[r²SCAN] ordered Hf0.5Zr0.5Ta0.5Nb0.5O4 (space group Cmm2), [100] axis strained uniaxially by +3%: maximum distance from Ta to its first-shell neighbors = 2.026 angstrom, ⟨ε_⊥⟩ = -0.441 %
[PBEsol] LaScTa2O8 (space group Cm), +1.5% biaxial strain in the (001) plane: maximum distance from Ta to its first-shell neighbors = 2.157 angstrom, strain perpendicular to the (001) plane = -0.783 %
[LDA] ditantalum pentoxide (space group Pmm2), biaxial ε_∥ = -0.8%, (001) plane: maximum distance from Ta to its first-shell neighbors = 2.259 angstrom, strain perpendicular to the (001) plane = 0.507 %
[PBE] LaAlTa2O8 (space group C2), biaxial ε_∥ = +2%, (100) plane: maximum distance from Ta to its first-shell neighbors = 2.076 angstrom, strain perpendicular to the (100) plane = -0.838 %
[PBE] TaVO5 (space group C2/m), biaxial ε_∥ = +2%, (001) plane: maximum distance from Ta to its first-shell neighbors = 2.161 angstrom, strain perpendicular to the (001) plane = -2.618 %
[PBEsol] TaNb2CN2 (space group Immm), biaxial ε_∥ = -1.5%, (001) plane: maximum distance from Ta to its first-shell neighbors = 2.198 angstrom, strain perpendicular to the (001) plane = 1.295 %
[r²SCAN] TaNbN (space group Cm), [100] axis strained uniaxially by +0.8%: maximum distance from Ta to its first-shell neighbors = 2.166 angstrom, ⟨ε_⊥⟩ = -0.222 %
[PBE] HfTaSi (space group Amm2), +1.5% uniaxial strain along [010]: maximum distance from Ta to its first-shell neighbors = 2.976 angstrom, ⟨ε_⊥⟩ = -0.587 %
[r²SCAN] Zr3Ta3Mo2Si4 (space group Amm2): maximum distance from Ta to its first-shell neighbors = 3.357 angstrom
[PBEsol] Ta5Nb (space group P2/m), [001] axis strained uniaxially by +2.4%: maximum distance from Ta to its first-shell neighbors = 3.357 angstrom, ⟨ε_⊥⟩ = -0.797 %
[PBEsol] Ti2TaVSi4 (space group Pmmm), +2.4% uniaxial strain along [100]: maximum distance from Ta to its first-shell neighbors = 2.860 angstrom, ⟨ε_⊥⟩ = -0.805 %
[PBEsol] TaNbO5 (space group Pm), -1.2% biaxial strain in the (001) plane: maximum distance from Ta to its first-shell neighbors = 2.168 angstrom, strain perpendicular to the (001) plane = 0.809 %
[r²SCAN] ordered LuTa0.5Nb0.5O4 (space group Immm), [001] axis strained uniaxially by +1.2%: maximum distance from Ta to its first-shell neighbors = 2.041 angstrom, ⟨ε_⊥⟩ = -0.116 %
[PBE] TaNbTe5 (space group Pm), at 2 gigapascals: maximum distance from Ta to its first-shell neighbors = 2.841 angstrom, relative change in volume ΔV/V_0 = -4.175 %
[rev-vdW-DF2] ordered Ta0.5Nb0.5WSe4 (space group Pmm2), biaxial ε_∥ = +0.8%, (010) plane: maximum distance from Ta to its first-shell neighbors = 2.599 angstrom, strain perpendicular to the (010) plane = -0.318 %
[PBE+D3(BJ)] ScTaCl8 (space group P2): maximum distance from Ta to its first-shell neighbors = 2.497 angstrom
[r²SCAN] TaNb2C3 (space group Immm): maximum distance from Ta to its first-shell neighbors = 2.239 angstrom
[r²SCAN] Ta4Nb2N3 (space group Cm), biaxial ε_∥ = +1%, (001) plane: maximum distance from Ta to its first-shell neighbors = 2.170 angstrom, strain perpendicular to the (001) plane = -0.823 %
[r²SCAN] ordered Ta0.5Nb0.5N (space group Pmma), [010] axis strained uniaxially by -1%: maximum distance from Ta to its first-shell neighbors = 2.209 angstrom, ⟨ε_⊥⟩ = 0.257 %
[PBEsol] Ta2Nb2VN5 (space group C2/m), at 3 gigapascals: maximum distance from Ta to its first-shell neighbors = 2.178 angstrom, relative change in volume ΔV/V_0 = -0.886 %
[PBE] TaNbSe5 (space group Cm), [001] axis strained uniaxially by -1.5%: maximum distance from Ta to its first-shell neighbors = 2.589 angstrom, ⟨ε_⊥⟩ = 0.004 %
[r²SCAN] TiTa3Nb2C3 (space group Cm), +1% biaxial strain in the (001) plane: maximum distance from Ta to its first-shell neighbors = 2.215 angstrom, strain perpendicular to the (001) plane = -0.662 %
[PBEsol] Ta2TiVC4 (space group C2/m), [010] axis strained uniaxially by +2.4%: maximum distance from Ta to its first-shell neighbors = 2.212 angstrom, ⟨ε_⊥⟩ = -0.540 %
[PBE] WTa3O8 (space group Pmmm), [100] axis strained uniaxially by -1.6%: maximum distance from Ta to its first-shell neighbors = 2.081 angstrom, ⟨ε_⊥⟩ = 0.432 %